DFT results

At the harmonic transition-state theory on RPBE//rev-vdW-DF2 level, the reaction Al(CH3CH(CH2)CH3)(acac)* → Al(acac)* + CH3CH(CH2)CH3* on Al/Sc-terminated Al3Sc(111) (acac: acetylacetonate) shows a log₁₀ of the forward rate constant k_f (s⁻¹) at 200 °C of 6.8, a log₁₀ of the forward rate constant k_f (s⁻¹) at 300 °C of 8.0, a log₁₀ of the forward rate constant k_f (s⁻¹) at 400 °C of 8.8 and a common logarithm of the rate constant of the back reaction in s⁻¹ per site, at 300 °C and unit coverages of 5.9.
According to harmonic transition-state theory on rev-vdW-DF2, the reaction Rh(cyclo[CH2CHCHCHCHCH])(EtCp)* → Rh(EtCp)* + cyclo[CH2CHCHCHCHCH]* on Rh(111) (remark: this method missed its lab check on barriers; an earlier saddle may be higher) has a log₁₀ of the forward rate constant k_f (s⁻¹) at 200 °C of 6.2, a log₁₀ of the forward rate constant k_f (s⁻¹) at 300 °C of 7.4, a log₁₀ of the forward rate constant k_f (s⁻¹) at 400 °C of 8.2 and a common logarithm of the rate constant of the back reaction in s⁻¹ per site, at 300 °C and unit coverages of 3.2.
According to harmonic transition-state theory on optB88-vdW//rev-vdW-DF2, the reaction Ru(C6H6)(chd)* → Ru(C6H6)* + chd* on Ru(0001) (chd: 1,3-cyclohexadiene) (remark: the same calculation in rev-vdW-DF2 missed its lab check on barriers; the path may rise further; only an estimate, as no saddle converged) has a log₁₀ of the forward rate constant k_f (s⁻¹) at 200 °C of -1.4, a log₁₀ of the forward rate constant k_f (s⁻¹) at 300 °C of 1.1, a log₁₀ of the forward rate constant k_f (s⁻¹) at 400 °C of 2.8, a common logarithm of the rate constant of the back reaction in s⁻¹ per site, at 300 °C and unit coverages of -19.2 and a log10 of the reactive sticking probability at 300 °C of -2.0.
According to harmonic transition-state theory on rev-vdW-DF2, Al(CH₃)₃I_ads → Al(CH₃)₃_ads + I_ads on aluminum-terminated Al₃Ti(110) (remark: this method missed its lab check on barriers; only an estimate, as no saddle converged) has a log₁₀ of the forward rate constant k_f (s⁻¹) at 200 °C of 11.9, a log₁₀ of the forward rate constant k_f (s⁻¹) at 300 °C of 12.2, a log₁₀ of the forward rate constant k_f (s⁻¹) at 400 °C of 12.4 and a common logarithm of the rate constant of the back reaction in s⁻¹ per site, at 300 °C and unit coverages of 9.8.
According to harmonic transition-state theory on RPBE//rev-vdW-DF2, the reaction Ir(acac)(CO)2* + O* → Ir(CH3C(O)CC(CH3)O)(CO)2* + OH* on Ir(211) (acac: acetylacetonate) has a log10 of the forward rate constant in s⁻¹ at 200 °C, per site at unit coverages of -11.4, a log10 of the forward rate constant in s⁻¹ at 300 °C, per site at unit coverages of -7.1, a log10 of the forward rate constant in s⁻¹ at 400 °C, per site at unit coverages of -4.2 and a common logarithm of the rate constant of the back reaction in s⁻¹ per site, at 300 °C and unit coverages of -9.9.
At the harmonic transition-state theory on RPBE//rev-vdW-DF2 level, the surface reaction RhCl(CO)₂(ads) + AlI₂(ads) → Rh(CO)₂(ads) + AlClI₂(ads) on Al/Rh-terminated RhAl(110) (remark: a pose with a barely broken bond is lower; close to its periodic image, so may depend on the cell's size) shows a log10 of the forward rate constant in s⁻¹ at 200 °C, per site at unit coverages of 8.7, a log10 of the forward rate constant in s⁻¹ at 300 °C, per site at unit coverages of 9.5, a log10 of the forward rate constant in s⁻¹ at 400 °C, per site at unit coverages of 10.1 and a common logarithm of the rate constant of the back reaction in s⁻¹ per site, at 300 °C and unit coverages of 2.6.
At the harmonic transition-state theory on r2SCAN+rVV10//rev-vdW-DF2 level, the elementary step *MoN → *Mo + *N on Mo(110) (remark: the same calculation in rev-vdW-DF2 missed its lab check on barriers) shows a log₁₀ of the forward rate constant k_f (s⁻¹) at 200 °C of 7.8, a log₁₀ of the forward rate constant k_f (s⁻¹) at 300 °C of 8.7, a log₁₀ of the forward rate constant k_f (s⁻¹) at 400 °C of 9.4 and a common logarithm of the rate constant of the back reaction in s⁻¹ per site, at 300 °C and unit coverages of 8.5.
According to harmonic transition-state theory on optB88-vdW//rev-vdW-DF2, SiHI₃_ads → SiHI₂_ads + I_ads on silicon-terminated NbSi₂(101̄2) (remark: the same calculation in rev-vdW-DF2 missed its lab check on barriers; an adsorbate has partly split; the barrier may be too low, as DFT didn't follow the whole path) has a log₁₀ of the forward rate constant k_f (s⁻¹) at 200 °C of 11.8, a log₁₀ of the forward rate constant k_f (s⁻¹) at 300 °C of 11.9 and a log₁₀ of the forward rate constant k_f (s⁻¹) at 400 °C of 12.0.
According to harmonic transition-state theory on r2SCAN+rVV10//rev-vdW-DF2, the fragmentation of adsorbed CHCHCC into C₂H₂ and C2 adspecies on Si-terminated CoSi₂(111) (remark: the same calculation in rev-vdW-DF2 missed its lab check on barriers) has a log₁₀ of the forward rate constant k_f (s⁻¹) at 200 °C of 3.2, a log₁₀ of the forward rate constant k_f (s⁻¹) at 300 °C of 5.0, a log₁₀ of the forward rate constant k_f (s⁻¹) at 400 °C of 6.2 and a common logarithm of the rate constant of the back reaction in s⁻¹ per site, at 300 °C and unit coverages of 4.8.
At the harmonic transition-state theory on rev-vdW-DF2 level, the reaction Al(CH3CH(CH2)CH3)I* → Al(CH3CH(CH2)CH3)* + I* on Al-terminated θ-CuAl2(001) (remark: this method missed its lab check on barriers) shows a log₁₀ of the forward rate constant k_f (s⁻¹) at 200 °C of 9.9, a log₁₀ of the forward rate constant k_f (s⁻¹) at 300 °C of 10.4, a log₁₀ of the forward rate constant k_f (s⁻¹) at 400 °C of 10.7 and a common logarithm of the rate constant of the back reaction in s⁻¹ per site, at 300 °C and unit coverages of 11.5.
According to harmonic transition-state theory on optB88-vdW//rev-vdW-DF2, the reaction HN(CH3)2* → N(CH3)2* + H* on Si-terminated tetragonal MoSi2(112) precovered with 14.5 Si per nm² (1.24 nm² cell) (remark: the same calculation in rev-vdW-DF2 missed its lab check on clean surfaces' barriers; the surface itself rearranges; the layer rearranges into a higher form than its reference, and a lower one may exist; the layer is metastable) has a log₁₀ of the forward rate constant k_f (s⁻¹) at 200 °C of 6.7, a log₁₀ of the forward rate constant k_f (s⁻¹) at 300 °C of 7.8 and a log₁₀ of the forward rate constant k_f (s⁻¹) at 400 °C of 8.6.
At the harmonic transition-state theory on optB88-vdW//rev-vdW-DF2 level, the decomposition of SiH₂Cl₂* to SiH₂Cl* + Cl* on the Co/Si termination of CoSi(100) in the presence of preadsorbed cobalt (20.5 atoms/nm²) (1.17 nm² cell) (remark: the same calculation in rev-vdW-DF2 missed its lab check on clean surfaces' barriers; it may split as it lands; the saddle is mainly another motion than the bond's breaking; further bonds break past the saddle) shows a log₁₀ of the forward rate constant k_f (s⁻¹) at 200 °C of 11.8, a log₁₀ of the forward rate constant k_f (s⁻¹) at 300 °C of 11.9 and a log₁₀ of the forward rate constant k_f (s⁻¹) at 400 °C of 11.9.
According to harmonic transition-state theory on optB88-vdW//rev-vdW-DF2, the reaction of adsorbed RuF₂ with adsorbed H to form adsorbed RuF and adsorbed HF on the Al-terminated (100) facet of RuAl (remark: the same calculation in rev-vdW-DF2 missed its lab check on barriers; only an estimate, as no saddle converged) has a log10 of the forward rate constant in s⁻¹ at 200 °C, per site at unit coverages of -5.0, a log10 of the forward rate constant in s⁻¹ at 300 °C, per site at unit coverages of -1.7, a log10 of the forward rate constant in s⁻¹ at 400 °C, per site at unit coverages of 0.7 and a common logarithm of the rate constant of the back reaction in s⁻¹ per site, at 300 °C and unit coverages of 11.7.
According to harmonic transition-state theory on optB88-vdW//rev-vdW-DF2, the reaction Ta((CH3)3CN)(N(CH3)2)3* + H* → Ta((CH3)3CN)(N(CH3)2)2* + HN(CH3)2* on Al-terminated Al3Ta(110) (remark: the same calculation in rev-vdW-DF2 missed its lab check on barriers) has a log10 of the forward rate constant in s⁻¹ at 200 °C, per site at unit coverages of 2.0, a log10 of the forward rate constant in s⁻¹ at 300 °C, per site at unit coverages of 4.2, a log10 of the forward rate constant in s⁻¹ at 400 °C, per site at unit coverages of 5.7 and a common logarithm of the rate constant of the back reaction in s⁻¹ per site, at 300 °C and unit coverages of -1.3.
At the harmonic transition-state theory on r2SCAN+rVV10//rev-vdW-DF2 level, the reaction TiBr4* + H* → TiBr3* + HBr* on N/Ti-terminated TiN(100) (remark: the same calculation in rev-vdW-DF2 missed its lab check on barriers; freeing the products takes more than this barrier; only an estimate, as no saddle converged; a reactant or product has no intact minimum) shows a log10 of the forward rate constant in s⁻¹ at 200 °C, per site at unit coverages of -8.5, a log10 of the forward rate constant in s⁻¹ at 300 °C, per site at unit coverages of -4.6 and a log10 of the forward rate constant in s⁻¹ at 400 °C, per site at unit coverages of -1.8.
At the harmonic transition-state theory on rev-vdW-DF2 level, the reaction of adsorbed Al(C₂H₅) with adsorbed H to give adsorbed Al and adsorbed C₂H₆ on the Al/Ir-terminated (110) surface of IrAl (remark: this method missed its lab check on barriers) shows a log10 of the forward rate constant in s⁻¹ at 200 °C, per site at unit coverages of -7.1, a log10 of the forward rate constant in s⁻¹ at 300 °C, per site at unit coverages of -3.7, a log10 of the forward rate constant in s⁻¹ at 400 °C, per site at unit coverages of -1.3 and a common logarithm of the rate constant of the back reaction in s⁻¹ per site, at 300 °C and unit coverages of 3.4.